Calculated properties

r²SCAN predicts that La3Zn2Ga [Cmmm] has an E_f of -0.43 eV/atom. r²SCAN gives ScFe4As12 [Im-3] an E_f of -0.22 eV/atom.